Task: estimate the PBEsol at r²SCAN's lattice result for C on O's site next to Ti on Hf's site in HfZrO4 in Pc (polar orthorhombic phase, Hf and Zr in alternate (001) planes, charge +2, at a 3-fold site of O, C1 symmetry).
Answer: average C–O bond length over 2 bonds to the defect C 1.459 Å

Q: What does r2SCAN give for C on O's site next to Ga on Zr's site in monoclinic ZrO2 in P21/c (charge +2, at a 3-fold site of O, C1 symmetry)?
A: The average C–O bond length over 2 bonds to the defect C is 1.338 Å and the net μ_spin is 1 μ_B.